Q: What does HSE06 give for a neutral Vac_C center (site 1 of 4) in monoclinic C4Ti5V3 (space group Cm) (36-atom cell)?
A: The DOS within ~0.4 eV of EF is 0.523 states/eV per atom.

Task: estimate the PBEsol+SOC result for tetragonal GaScZn2 (space group P4/mmm).
Answer: DOS within ~0.4 eV of EF 0.554 states/eV per atom

Q: What does WC give for tetragonal Fe3Ni5Pt2 (space group P4/mmm)?
A: The DOS within ~0.4 eV of EF is 1.100 states/eV per atom, the spin polarisation in the vicinity of the Fermi level is -42.65 % and the maximum local spin moment is 2.744 μ_B.

Task: estimate the HSE06 result for a neutral Nb_Mo center in hexagonal Mo2N4NbTi (space group P-6m2) (32-atom cell).
Answer: DOS within ~0.4 eV of EF 0.287 states/eV per atom

Task: estimate the OFR2 result for tetragonal CuPt2Zn (space group P4/mmm) (remark: doubtful: the average over energy may be far from the value at the Fermi level itself, and can even change the other way).
Answer: DOS within ~0.4 eV of EF 0.570 states/eV per atom

Q: What does r2SCAN+rVV10 give for a Mg_Mn center in θ-manganese mononitride (1 in 16)?
A: The DOS within ~0.4 eV of EF is 0.286 states/eV per atom, the spin polarisation in the vicinity of the Fermi level is 4.56 %, the net spin magnetization integrated over the cell is 4.448 μ_B and the maximum local spin moment is 3.441 μ_B.

Q: What does HSEsol give for a neutral H interstitial in La6TaO12 (space group R-3) (38-atom cell)?
A: The DOS within ~0.4 eV of EF is 0.599 states/eV per atom.

Q: What does r2SCAN+D3(BJ)-ATM give for a neutral V_Sc center (11-fold site) in orthorhombic Ge3Sc5 (space group Fmmm) (32-atom cell)?
A: The DOS within ~0.4 eV of EF is 0.842 states/eV per atom.

Task: estimate the LDA result for a neutral V_Pt center in tetragonal Al4PtSi (space group P4/mmm) (24-atom cell).
Answer: DOS within ~0.4 eV of EF 0.361 states/eV per atom

Task: estimate the LDA result for Ti5GaSb2 (space group I4/mcm).
Answer: DOS within ~0.4 eV of EF 0.945 states/eV per atom

Task: estimate the r2SCAN+SOC result for a neutral Rh_Si center (9-fold site) in hexagonal HfRh6Si4 (space group P-6m2) (33-atom cell).
Answer: DOS within ~0.4 eV of EF 0.590 states/eV per atom

Task: estimate the PBEsol result for a neutral Ar_i center in monoclinic Mo3Si4Zr2 (space group P21/c) (36-atom cell).
Answer: DOS within ~0.4 eV of EF 0.555 states/eV per atom

Task: estimate the PBEsol result for orthorhombic GeMoPt2Si2 (space group Pmc21).
Answer: DOS within ~0.4 eV of EF 0.231 states/eV per atom, G_VRH 95.91 GPa, E_VRH 248.4 GPa, isotropic Poisson ratio (VRH) 0.295, longitudinal wave speed cL in a polycrystal 5.382 km s⁻¹ and polycrystalline shear wave velocity 2.902 km s⁻¹

Task: estimate the OFR2 result for a neutral V_W center in rhombohedral ordered W1.5Mo1.5Al (space group R32) (32-atom cell).
Answer: DOS within ~0.4 eV of EF 0.525 states/eV per atom

Q: What does r2SCAN give for a neutral V_Mo center (14-fold site) in orthorhombic Fe3Mo4 (space group Cmmm) (42-atom cell) (remark: doubtful: the cells may be in different spin or electronic states, so their differences needn't come from the stated change)?
A: The DOS within ~0.4 eV of EF is 0.925 states/eV per atom, the spin polarisation in the vicinity of the Fermi level is -5.09 %, the net spin magnetization integrated over the cell is 6.947 μ_B and the maximum local spin moment is 2.702 μ_B.

Task: estimate the PBEsol result for a neutral V_Cu center (5-fold site) in triclinic Cu2La2P3 (space group P-1) (28-atom cell).
Answer: DOS within ~0.4 eV of EF 0.368 states/eV per atom

Q: What does mBEEF give for a W_Hf center (next to 2 C and 1 N) in orthorhombic CHf4N (space group Cmmm) (1 in 16)?
A: The DOS within ~0.4 eV of EF is 0.434 states/eV per atom.

Task: estimate the HSE06 result for a neutral Nb-on-Ta antisite in TaNb2Mo3 (space group Pmma) (24-atom cell).
Answer: DOS within ~0.4 eV of EF 0.633 states/eV per atom

Task: estimate the r2SCAN+rVV10 result for a Bi_Mn center in L10 MnPd (space group P4/mmm) (1 in 16).
Answer: DOS within ~0.4 eV of EF 0.332 states/eV per atom, spin polarisation in the vicinity of the Fermi level 2.97 %, net spin magnetization integrated over the cell 4.084 μ_B and maximum local spin moment 4.283 μ_B

Q: What does BEEF-vdW give for a neutral O_i center in trigonal As3Ga2In6N5 (space group P3m1) (48-atom cell) (remark: doubtful: the cells may differ in a second way, such as a distortion that only some of them made, so their differences needn't come from the stated change)?
A: The DOS within ~0.4 eV of EF is 0.117 states/eV per atom.

Q: What does HSE06 give for a Tl_Al center in tetragonal AgAlZr2 (space group P4/mmm) (1 in 8)?
A: The DOS within ~0.4 eV of EF is 0.636 states/eV per atom.

Task: estimate the rMS-RPBEl result for HfFeB4 (space group Cmmm).
Answer: DOS within ~0.4 eV of EF 0.312 states/eV per atom

Task: estimate the HISS result for a Cu_Co center in tetragonal CoSn2 (cobalt distannide) (space group I4/mcm) (1 in 8).
Answer: DOS within ~0.4 eV of EF 0.302 states/eV per atom

Task: estimate the PBEsol result for a Lu_Sc center in tetragonal Au2RhSc (space group P4/mmm) (1 in 8).
Answer: DOS within ~0.4 eV of EF 0.176 states/eV per atom

Q: What does r2SCAN give for NbRuRhPt (space group Pmmm)?
A: The DOS within ~0.4 eV of EF is 0.568 states/eV per atom.

Task: estimate the PBEsol result for a Sn_Si center in orthorhombic Cu2ScSi (space group Cmcm) (1 in 8).
Answer: DOS within ~0.4 eV of EF 0.437 states/eV per atom

Task: estimate the HISS result for a neutral Sr vacancy in Sr2Mg6Zn3 (space group P31m) (33-atom cell).
Answer: DOS within ~0.4 eV of EF 0.510 states/eV per atom

Q: What does r2SCAN give for a neutral H interstitial in CuGa5O8 (space group F-43m) (28-atom cell)?
A: The DOS within ~0.4 eV of EF is 0.050 states/eV per atom, the net spin magnetization integrated over the cell is 0.000 μ_B and the maximum local spin moment is 0.000 μ_B.

Q: What does optB86b-vdW give for a Bi_Sn center in orthorhombic GeSnTe3 (space group Ima2) (1 in 6)?
A: The DOS within ~0.4 eV of EF is 0.383 states/eV per atom.

Task: estimate the BEEF-vdW result for hexagonal Ge6HfNi6 (space group P6/mmm).
Answer: DOS within ~0.4 eV of EF 0.581 states/eV per atom

Q: What does r2SCAN+SOC give for hexagonal C2InV3 (space group P63/mmc)?
A: The DOS within ~0.4 eV of EF is 0.610 states/eV per atom.

Q: What does PBEsol give for an O_N center (next to 4 Nb, 1 Ti and 1 Zr) in tetragonal N4NbTiZr2 (space group P4mm) (1 in 16)?
A: The DOS within ~0.4 eV of EF is 0.399 states/eV per atom.